Relaxed structures from a DFT study of cleavage through a sheet of Cu on Ta sites in the (10-10) plane of TaN (P-6m2); WC-type structure, 2.95 Cu per nm² or 1 per 4 primitive cells of the plane, neutral cell, cut between atomic planes 1.70 Å apart, with N outermost on one side and Ta on the other

They can include metastable forms, forms that only their symmetry keeps from distorting, and reference structures, such as a clean host or a free molecule. Many lattices were held, and may come from another functional. Learned potentials proposed many of the starting structures, and made any amorphous part.

A slab (1 Cu, 20 N and 19 Ta atoms), relaxed in r2SCAN with the first 8 atoms held:
40
Lattice="0 -5.8717 0 5.7692 -2.9358 0 0 0 23.5" pbc="T T F"
Ta 0 -4.403 11.335
Ta 2.885 -4.403 11.335
Ta 0 -1.468 11.335
Ta 2.885 -1.468 11.335
N 1.443 -5.871 12.183
N 4.327 -5.871 12.183
N 1.443 -2.935 12.183
N 4.327 -2.935 12.183
N 5.723 -8.725 6.059
N 5.723 -5.954 6.059
N 2.931 -5.789 6.059
N 2.931 -3.018 6.059
Ta 4.207 -7.339 6.438
Ta 1.443 -4.403 6.36
Ta 4.447 -4.403 6.438
Cu 1.443 -1.468 6.833
Ta 5.756 -8.8 8.753
Ta 2.898 -5.864 8.753
Ta 5.756 -5.878 8.753
Ta 2.898 -2.943 8.753
N 1.443 -1.468 9.643
N 4.334 -7.339 9.681
N 1.443 -4.403 9.663
N 4.321 -4.403 9.681
Ta 2.885 -5.871 13.889
Ta 0 -2.936 13.889
Ta 2.885 -2.936 13.889
Ta 0 0 13.889
N 4.328 -7.339 14.731
N 1.443 -4.403 14.731
N 4.326 -4.403 14.731
N 1.443 -1.468 14.733
Ta 0 -4.403 16.491
Ta 2.885 -4.403 16.491
Ta 0.001 -1.468 16.491
Ta 2.884 -1.468 16.491
N 1.443 -5.871 17.089
N 4.327 -5.871 17.088
N 1.443 -2.935 17.089
N 4.327 -2.935 17.088

A periodic cell of the crystal with a sheet of the guest (1 Cu, 20 N and 19 Ta atoms), relaxed in r2SCAN with its height free:
40
Lattice="0 -5.8717 0 5.7692 -2.9358 0 0 -1.4679 12.7179" pbc="T T T"
Ta 2.884 -7.34 0.848
Ta 0 -4.405 0.819
Ta 2.885 -4.404 0.848
Ta 0 -1.469 0.819
N 1.433 -5.872 1.686
N 4.344 -5.872 1.706
N 1.426 -2.937 1.706
N 4.336 -2.936 1.686
Ta 0 -5.872 3.376
Ta 2.887 -5.872 3.39
Ta 0 -2.936 3.382
Ta 2.882 -2.936 3.39
N 4.332 -7.341 4.236
N 1.438 -4.405 4.236
N 4.332 -4.403 4.237
N 1.437 -1.467 4.237
Ta 2.885 -7.339 5.927
Ta 0 -4.402 5.938
Ta 2.884 -4.403 5.927
Ta 0 -1.468 5.938
N 4.337 -8.801 6.783
N 1.433 -5.865 6.783
N 4.336 -5.877 6.783
N 1.433 -2.941 6.783
Ta 0 -5.891 8.501
Ta 2.884 -5.871 8.464
Ta 0 -2.914 8.503
Ta 2.885 -2.935 8.464
N 1.484 -7.339 9.231
N 4.285 -4.403 9.231
N 4.335 -7.339 9.353
N 1.434 -4.403 9.353
Ta 2.81 -7.339 11.034
Ta 2.959 -4.403 11.034
Cu 0 -1.471 11.044
Ta 0 -4.404 11.083
N 4.269 -8.724 11.9
N 4.271 -5.956 11.9
N 1.501 -5.789 11.9
N 1.498 -3.02 11.9
